DFT results

RPBE run on aluminum adatom on the lutetium-terminated (100) face of C15-type Al2Lu, most stable bulk-truncated termination (remark: not checked against measurements; this ideal face wouldn't be stable in equilibrium) finished: effective formation energy at 300 °C relative to the stoichiometric bulk crystal = 0.14 eV
RPBE run on Ti adatom on TiSi(010) (FeB-type, Si/Ti-terminated), ideal bulk termination (remark: not checked against measurements; its lowest form is Ti on Si's site plus Si adatom; uses lower magnetic states in which it wasn't relaxed; this ideal face wouldn't be stable in equilibrium) finished: effective formation energy at 300 °C relative to the stoichiometric bulk crystal = 0.98 eV
PBEsol run on single Al adatom on the mixed Al–Cu-terminated C2/m CuAl(20-1) surface, reconstructed within the 1×1 surface cell to the lowest energy found, bulk cell angle β = 125° (remark: not checked against measurements; this form of the face wouldn't be stable in equilibrium) finished: effective formation energy at 300 °C relative to the stoichiometric bulk crystal = 0.32 eV
r2SCAN run on orthorhombic rhodium monosilicide in Pnma, Rh_Si-V_Si pair (remark: this method missed its lab check on diffusion in compounds) finished: effective E_f of the defect in stoichiometric material at 300 °C = 4.87 eV
PBEsol run on Si adatom on a CsCl-type RuSi(111) surface whose outermost layer is silicon, most stable bulk-truncated termination (remark: not checked against measurements; this ideal face wouldn't be stable in equilibrium) finished: effective formation energy at 300 °C relative to the stoichiometric bulk crystal = 0.00 eV
RPBE run on ruthenium adatom on the Al termination of CsCl-type RuAl(210), most stable bulk-truncated termination (remark: not checked against measurements; its lowest form is Ru on Al's site plus Al adatom; uses lower magnetic states in which it wasn't relaxed) finished: effective formation energy at 300 °C relative to the stoichiometric bulk crystal = 1.24 eV
RPBE run on OsSi in Pm-3m, interstitial Si (remark: not checked against measurements) finished: effective E_f of the defect in stoichiometric material at 300 °C = 6.07 eV
PBEsol run on Si vacancy on Mo/Si-terminated A15 Mo3Si(100), most stable bulk-truncated termination (remark: not checked against measurements) finished: effective formation energy at 300 °C relative to the stoichiometric bulk crystal = 2.94 eV